{"compound": "amorphous InGaZnO4 (cooled at 3 K/ps)", "system": "In atom (with a share of the trapped electrons; neighbours O at 2.05, 2.20 and 2.29 Å; H at 1.79 Å; nearest metal In at 2.85 Å; 1.79 Å from the defect) at an O vacancy holding one H (charge -1; as H on metal; the missing O was bonded to 3 In; nearest metals In at 1.9 Å, In at 1.9 Å, In at 2.0 Å, Zn at 2.9 Å and Ga at 3.5 Å)", "method": "LAK ΔSCF on r²SCAN geometries", "remark": "not checked against measurements; a learned potential made the glass; metals trap two of the electrons, and in HSE06 such forms are almost never as stable as charge +1; includes a lasting rearrangement of the glass; without the cell's charged background, about 0.2 eV higher per unit of positive charge", "In 3d chemical shift in binding energy, referenced to the average of all In sites in the defect-free film [eV]": -0.28}